Relaxed structures from a DFT study of these cases:
- the reaction Hf* + en(g) → Hf(en)* (en = ethylenediamine) at a top Hf atom (originally bonded to 6 F) on HfF4(100)
- the reaction Hf(en)* + 4 F* → Hf vacancy + HfF4(en)(g) (en = ethylenediamine) at a top Hf atom (originally bonded to 6 F) on HfF4(100)
- the reaction Hf* + 4 F* → Hf vacancy + HfF4(g) at a top Hf atom (originally bonded to 6 F) on HfF4(100)
- the reaction Hf* + 4 F* + en(g) → Hf vacancy + HfF4(en)(g) (en = ethylenediamine) at a top Hf atom (originally bonded to 6 F) on HfF4(100)
- the etch reaction HfF4(s) + en(g) → HfF4(en)(g) (en = ethylenediamine) of bulk HfF4 (C2/c)
- a top Hf atom (originally bonded to 6 F) carrying 1 en (en = ethylenediamine) on HfF4(100)

They can include metastable forms and reference structures, such as a clean host or a free molecule. Learned potentials proposed many of the starting structures, and made any amorphous part.

A slab (C2F128H8Hf32N2), relaxed in r2SCAN+rVV10 with the first 54 atoms held:
172
Lattice="12.5099 0 0 -3.1301 12.1119 0 0 0 32.5" pbc="T T F"
F 6.862 3.337 6
F -0.847 4.198 6.009
F -0.958 9.393 6
F 3.844 10.254 6.009
F 12.185 1.041 6.611
F 3.534 3.062 6.595
F 4.365 7.097 6.611
F 8.224 9.118 6.595
F 9.27 5.714 6.898
F 1.45 11.769 6.898
F 7.005 0.626 7.086
F -0.815 6.682 7.086
F 9.272 3.13 7.294
F 1.452 9.186 7.294
Hf 7.364 2.529 7.61
Hf 10.753 4.718 7.566
Hf -0.456 8.585 7.61
Hf 2.933 10.774 7.566
F 1.586 2.205 8.095
F 6.276 8.261 8.095
F 4.196 5.037 8.199
F 8.885 11.093 8.199
F 5.468 2.561 8.308
F 10.158 8.617 8.308
F 11.482 2.902 8.389
F 3.661 8.958 8.389
Hf -0.117 1.059 8.47
Hf 3.429 3.119 8.461
Hf 4.573 7.115 8.47
Hf 8.118 9.175 8.461
F 7.421 4.031 8.985
F -0.319 5.206 9.028
F -0.399 10.087 8.985
F 4.371 11.262 9.028
F 1.973 4.347 9.243
F 6.662 10.404 9.243
F 10.512 0.708 9.254
F 3.602 1.217 9.28
F 8.157 1.512 9.276
F 6.129 6.044 9.302
F 2.691 6.764 9.254
F 8.292 7.274 9.28
F 0.337 7.568 9.277
F -1.691 12.1 9.302
F 9.638 5.04 9.384
F 1.818 11.096 9.384
F 0.243 1.979 10.409
F 4.248 3.604 10.396
Hf 7.881 5.522 10.368
Hf 1.084 5.927 10.354
F 4.932 8.034 10.41
F 8.938 9.661 10.396
Hf 0.06 11.578 10.368
Hf 5.774 11.983 10.354
F 7.157 0.305 11.421
F 0.609 4.2 11.444
F 6.285 4.604 11.413
F 2.779 5.403 11.419
F -0.658 6.35 11.427
F -1.533 10.651 11.411
F 7.473 11.459 11.406
F 4.669 0.397 11.496
F 2.29 0.919 11.52
F 9.43 1.509 11.526
F 8.654 3.91 11.461
F 9.353 6.444 11.511
F 6.979 6.983 11.517
F 1.625 7.576 11.506
F 0.838 9.974 11.469
F 5.305 10.259 11.456
F 0.012 0.386 12.34
Hf 0.914 2.276 12.333
Hf 4.389 4.429 12.315
Hf 5.606 8.323 12.337
Hf 9.075 10.483 12.304
F 2.784 3.081 12.352
F 4.69 6.451 12.354
F 7.473 9.143 12.371
F 5.164 2.573 12.744
F 11.421 2.558 12.714
F 3.605 8.636 12.71
F 9.854 8.625 12.733
F 10.353 4.747 13.05
Hf 5.952 0.712 13.114
F 7.548 2.064 13.117
Hf 9.426 2.878 13.126
Hf 10.652 6.766 13.125
F -0.268 8.115 13.071
Hf 1.608 8.916 13.12
F 2.493 10.81 13.082
F 0.893 3.637 13.917
F 5.701 4.776 13.929
F 5.586 9.665 13.94
F -2.128 10.807 13.923
F 4.457 11.816 13.94
F 3.994 0.505 13.967
F 9.718 0.993 14.036
F 1.608 1.226 14.031
F 8.095 4.197 14.021
F 3.184 4.882 13.97
F -0.251 5.804 14.023
F 8.751 6.57 14.023
F 1.906 7.029 14.008
F 6.317 7.273 14.036
F 0.248 10.2 14.047
F 7.858 11 13.95
F 6.051 1.42 15.046
F 10.211 3.209 15.037
F 2.368 9.254 15.042
Hf 1.466 5.261 15.097
Hf 7.152 5.696 15.128
F -1.72 7.587 15.054
Hf 6.113 11.329 15.059
Hf -0.677 11.735 15.078
F 7.087 9.76 15.993
F 0.667 0.004 16.113
F 8.288 0.753 16.14
F 2.271 3.606 16.057
F 6.741 3.885 16.175
F -0.136 4.432 16.19
F 8.89 5.171 16.218
F 5.41 6.001 16.226
F 0.558 6.857 16.207
F -1.122 10.001 16.243
F 4.556 10.421 16.191
F 1.099 11.266 16.159
F 2.839 1.133 16.418
F 2.855 6.005 16.377
F 7.624 7.24 16.383
F 10.564 0.026 16.46
Hf 6.881 2.003 16.986
Hf 10.47 4.105 16.967
Hf -0.914 8.058 16.972
Hf 2.646 10.166 16.951
F 11.53 2.287 17.135
F 4.872 2.399 17.133
F 3.411 8.279 17.201
F 6.2 0.055 17.328
F 8.815 2.867 17.255
F 10.888 6.115 17.261
F 9.62 8.41 17.292
F 0.923 9.044 17.298
Hf 12.018 0.45 17.82
F 5.761 8.013 17.756
Hf 7.619 8.849 17.824
Hf 2.891 2.641 17.869
Hf 4.292 6.51 17.951
F 3.832 4.448 18.11
F 8.975 10.579 18.105
F 1.287 1.172 18.364
F 1.421 3.714 18.57
F 6.542 10.275 18.567
F 10.58 4.061 18.841
H 1.778 5.511 18.797
H 1.647 7.152 18.779
F 6.902 2.116 18.855
F -0.718 7.953 18.86
F 2.763 10.13 18.857
F 5.702 5.761 19.013
N 2.258 6.38 19.046
F 11.167 0.727 19.468
F 3.585 1.943 19.48
F 7.942 7.951 19.458
H 4.428 8.831 19.627
N 4.307 7.856 19.888
H 5.175 7.561 20.329
C 2.456 6.42 20.514
H 2.484 8.56 20.627
H 3.073 5.56 20.788
C 3.158 7.725 20.818
H 1.507 6.344 21.047
H 3.476 7.774 21.86

A slab (C2F128H8Hf32N2), relaxed in r2SCAN+rVV10 with the first 54 atoms held:
172
Lattice="12.5099 0 0 -3.1301 12.1119 0 0 0 32.5" pbc="T T F"
F 6.862 3.337 6
F -0.847 4.198 6.009
F -0.958 9.393 6
F 3.844 10.254 6.009
F 12.185 1.041 6.611
F 3.534 3.062 6.595
F 4.365 7.097 6.611
F 8.224 9.118 6.595
F 9.27 5.714 6.898
F 1.45 11.769 6.898
F 7.005 0.626 7.086
F -0.815 6.682 7.086
F 9.272 3.13 7.294
F 1.452 9.186 7.294
Hf 7.364 2.529 7.61
Hf 10.753 4.718 7.566
Hf -0.456 8.585 7.61
Hf 2.933 10.774 7.566
F 1.586 2.205 8.095
F 6.276 8.261 8.095
F 4.196 5.037 8.199
F 8.885 11.093 8.199
F 5.468 2.561 8.308
F 10.158 8.617 8.308
F 11.482 2.902 8.389
F 3.661 8.958 8.389
Hf -0.117 1.059 8.47
Hf 3.429 3.119 8.461
Hf 4.573 7.115 8.47
Hf 8.118 9.175 8.461
F 7.421 4.031 8.985
F -0.319 5.206 9.028
F -0.399 10.087 8.985
F 4.371 11.262 9.028
F 1.973 4.347 9.243
F 6.662 10.404 9.243
F 10.512 0.708 9.254
F 3.602 1.217 9.28
F 8.157 1.512 9.276
F 6.129 6.044 9.302
F 2.691 6.764 9.254
F 8.292 7.274 9.28
F 0.337 7.568 9.277
F -1.691 12.1 9.302
F 9.638 5.04 9.384
F 1.818 11.096 9.384
F 0.243 1.979 10.409
F 4.248 3.604 10.396
Hf 7.881 5.522 10.368
Hf 1.084 5.927 10.354
F 4.932 8.034 10.41
F 8.938 9.661 10.396
Hf 0.06 11.578 10.368
Hf 5.774 11.983 10.354
F 7.151 0.333 11.403
F 8.67 3.898 11.444
F 0.605 4.201 11.447
F 6.294 4.599 11.422
F 2.774 5.397 11.409
F -0.66 6.358 11.415
F -1.537 10.642 11.408
F 7.46 11.454 11.429
F 4.669 0.401 11.494
F 2.281 0.902 11.527
F 9.423 1.506 11.531
F 9.349 6.435 11.519
F 6.977 6.981 11.517
F 1.633 7.581 11.501
F 0.85 9.985 11.469
F 5.292 10.264 11.466
F -0.002 0.382 12.349
Hf 0.913 2.276 12.336
F 2.785 3.065 12.329
Hf 4.382 4.426 12.307
F 4.681 6.448 12.327
Hf 5.603 8.323 12.335
Hf 9.077 10.478 12.308
F 7.467 9.141 12.362
F 11.42 2.56 12.72
F 3.614 8.643 12.734
F 9.848 8.623 12.738
F 5.173 2.575 12.761
F -0.27 8.136 13.05
Hf 5.958 0.708 13.102
Hf 9.429 2.885 13.12
F 10.374 4.746 13.055
Hf 10.664 6.769 13.124
Hf 1.609 8.918 13.124
F 2.508 10.813 13.099
F 7.552 2.074 13.166
F 0.898 3.629 13.922
F 8.098 4.262 13.937
F 5.664 4.788 13.94
F 3.157 4.868 13.928
F -2.119 10.806 13.915
F 4.518 11.817 13.858
F 3.989 0.518 13.955
F 9.76 0.989 14.025
F 1.598 1.223 14.03
F -0.214 5.812 13.978
F 8.775 6.587 14.033
F 1.908 7.04 13.988
F 6.283 7.246 14.023
F 5.622 9.64 13.977
F 0.258 10.224 14.026
F 7.872 10.928 14.014
Hf 6.109 11.345 15.047
F 6.056 1.303 15.062
F 10.138 3.221 15.058
Hf 1.466 5.276 15.096
Hf 7.151 5.688 15.097
F -1.664 7.56 15.051
F 2.315 9.252 15.064
Hf -0.667 11.737 15.069
F 6.792 3.771 16.011
F 8.287 0.759 16.131
F 2.265 3.654 16.075
F -0.189 4.448 16.143
F 4.464 10.505 16.124
F -2.464 12.083 16.103
F 2.998 6.053 16.199
F 0.6 6.84 16.226
F 7.601 7.322 16.235
F 6.906 9.838 16.246
F -1.06 9.993 16.219
F 1.117 11.308 16.182
F 8.836 5.184 16.279
F 10.581 0.086 16.417
F 2.794 1.152 16.402
F 5.546 5.859 16.392
Hf 6.852 1.995 16.967
F 4.847 2.393 17.028
Hf 10.452 4.117 16.987
Hf -0.88 8.058 16.989
Hf 2.63 10.171 16.981
F 3.52 8.328 17.134
F 9.622 8.467 17.126
F 11.551 2.318 17.17
F 8.807 2.842 17.282
F 10.891 6.131 17.3
F 0.946 9.035 17.346
F 6.217 0.084 17.462
Hf 12.032 0.456 17.795
F 5.81 7.882 17.846
Hf 7.685 8.727 17.841
Hf 2.864 2.645 17.866
Hf 4.165 6.516 17.936
F 3.87 4.433 18.079
F 8.872 10.574 18.051
F 1.313 1.079 18.399
F 1.378 3.621 18.553
F 2.407 6.429 18.712
F 6.746 2.507 18.796
F 10.497 4.076 18.862
F -0.96 8.192 18.866
F 2.845 10.094 18.874
F 8.143 7.282 19.035
H 6.707 5.991 19.134
H 5.879 4.574 19.178
F 6.81 9.746 19.218
N 5.791 5.578 19.329
F 11.074 0.677 19.397
F 3.661 1.987 19.453
H 4.324 8.741 19.724
N 4.233 7.749 19.934
H 3.302 7.63 20.322
H 6.189 7.864 20.663
C 5.481 5.839 20.756
C 5.27 7.329 20.904
H 4.573 5.285 21.009
H 6.286 5.49 21.406
H 4.989 7.587 21.927

A slab (C2F128H8Hf32N2), relaxed in r2SCAN+rVV10 with the first 54 atoms held:
172
Lattice="12.5099 0 0 -3.1301 12.1119 0 0 0 32.5" pbc="T T F"
F 6.862 3.337 6
F -0.847 4.198 6.009
F -0.958 9.393 6
F 3.844 10.254 6.009
F 12.185 1.041 6.611
F 3.534 3.062 6.595
F 4.365 7.097 6.611
F 8.224 9.118 6.595
F 9.27 5.714 6.898
F 1.45 11.769 6.898
F 7.005 0.626 7.086
F -0.815 6.682 7.086
F 9.272 3.13 7.294
F 1.452 9.186 7.294
Hf 7.364 2.529 7.61
Hf 10.753 4.718 7.566
Hf -0.456 8.585 7.61
Hf 2.933 10.774 7.566
F 1.586 2.205 8.095
F 6.276 8.261 8.095
F 4.196 5.037 8.199
F 8.885 11.093 8.199
F 5.468 2.561 8.308
F 10.158 8.617 8.308
F 11.482 2.902 8.389
F 3.661 8.958 8.389
Hf -0.117 1.059 8.47
Hf 3.429 3.119 8.461
Hf 4.573 7.115 8.47
Hf 8.118 9.175 8.461
F 7.421 4.031 8.985
F -0.319 5.206 9.028
F -0.399 10.087 8.985
F 4.371 11.262 9.028
F 1.973 4.347 9.243
F 6.662 10.404 9.243
F 10.512 0.708 9.254
F 3.602 1.217 9.28
F 8.157 1.512 9.276
F 6.129 6.044 9.302
F 2.691 6.764 9.254
F 8.292 7.274 9.28
F 0.337 7.568 9.277
F -1.691 12.1 9.302
F 9.638 5.04 9.384
F 1.818 11.096 9.384
F 0.243 1.979 10.409
F 4.248 3.604 10.396
Hf 7.881 5.522 10.368
Hf 1.084 5.927 10.354
F 4.932 8.034 10.41
F 8.938 9.661 10.396
Hf 0.06 11.578 10.368
Hf 5.774 11.983 10.354
F 7.149 0.322 11.402
F 0.61 4.199 11.445
F 6.287 4.601 11.419
F 2.776 5.4 11.412
F -0.661 6.351 11.417
F -1.534 10.644 11.406
F 7.467 11.458 11.419
F 4.67 0.398 11.495
F 2.286 0.91 11.527
F 9.423 1.509 11.528
F 8.657 3.908 11.462
F 9.35 6.441 11.513
F 6.979 6.982 11.516
F 1.63 7.581 11.501
F 0.846 9.987 11.48
F 5.297 10.264 11.458
F 0.006 0.383 12.349
Hf 0.913 2.277 12.339
F 2.785 3.072 12.348
Hf 4.382 4.427 12.311
F 4.687 6.448 12.338
Hf 5.606 8.323 12.334
Hf 9.079 10.48 12.304
F 7.47 9.144 12.36
F 11.42 2.564 12.713
F 3.611 8.64 12.712
F 9.844 8.623 12.738
F 5.167 2.571 12.756
F -0.271 8.131 13.045
Hf 5.961 0.706 13.102
F 7.551 2.07 13.136
Hf 9.428 2.882 13.128
F 10.354 4.747 13.058
Hf 10.657 6.768 13.123
Hf 1.614 8.913 13.125
F 2.504 10.811 13.103
F 0.895 3.633 13.92
F 5.678 4.775 13.936
F 3.168 4.894 13.948
F -2.101 10.802 13.914
F 4.512 11.821 13.87
F 3.987 0.502 13.957
F 9.763 0.995 14.024
F 1.595 1.22 14.041
F 8.089 4.211 14.014
F -0.228 5.804 13.981
F 8.755 6.561 14.032
F 1.899 7.041 13.996
F 6.295 7.255 14.026
F 5.612 9.652 13.952
F 7.884 10.959 13.984
F 0.277 10.188 14.075
F -1.693 7.576 15.037
Hf 6.126 11.339 15.046
F 6.058 1.345 15.051
F 10.175 3.222 15.056
Hf 1.461 5.279 15.104
Hf 7.128 5.688 15.116
F 2.398 9.236 15.055
Hf -0.666 11.731 15.075
F 2.286 3.637 16.037
F 8.296 0.776 16.103
F 6.721 3.827 16.12
F 7.001 9.791 16.11
F 4.524 10.497 16.133
F -2.472 12.065 16.129
F -0.177 4.437 16.161
F 0.537 6.825 16.198
F 1.152 11.301 16.174
F 8.829 5.182 16.285
F 5.462 5.965 16.312
F 2.898 6.1 16.297
F 7.608 7.312 16.28
F -1.052 10.018 16.253
F 2.789 1.13 16.413
F 10.566 0.063 16.452
Hf 6.868 1.986 16.973
Hf 10.455 4.12 16.981
Hf -0.9 8.069 16.978
Hf 2.662 10.16 16.957
F 4.852 2.28 17.088
F 9.608 8.503 17.111
F 11.538 2.306 17.174
F 3.71 8.363 17.201
F 0.99 8.977 17.245
F 8.808 2.851 17.261
F 10.864 6.141 17.299
F 6.272 0.048 17.438
Hf 12.023 0.453 17.818
Hf 2.867 2.657 17.842
Hf 7.644 8.734 17.839
F 3.954 4.415 17.917
Hf 4.157 6.503 18.014
F 8.789 10.582 18.143
F 6.097 7.401 18.185
F 1.307 1.125 18.4
F 1.412 3.7 18.493
F 6.334 9.901 18.669
F 6.803 2.407 18.821
F 10.495 4.075 18.857
F 2.459 6.366 18.875
F -0.91 8.207 18.852
F 2.66 10.111 18.861
F 11.114 0.729 19.44
F 8.352 7.994 19.441
F 3.619 2.181 19.519
H 5.999 4.88 19.506
H 4.912 8.721 19.651
N 5.209 5.446 19.818
N 4.214 7.998 19.829
H 3.319 8.478 19.859
H 4.534 4.764 20.162
H 6.528 6.866 20.615
C 5.616 6.352 20.919
C 4.484 7.334 21.119
H 3.574 6.805 21.413
H 5.824 5.794 21.834
H 4.726 8.054 21.904
